DFT results

[DFT (LDA)] Ga2Si2O7 (C2/m, No. 12), -1.2% strain applied along the [001] axis: hole conductivity effective mass (directional harmonic mean) = 1.526 mₑ
[vdW-DF-cx] Au8Ag3 (C2/m, No. 12), (001)-plane biaxial strain: +3%, cell clamped out of plane: electronic density of states near the Fermi level (within about 0.4 eV) = 0.268 states/eV per atom, strain energy E_s = 31.10 meV/atom, average in-plane stress (σ_xx + σ_yy)/2 (tensile > 0) = 8.955 GPa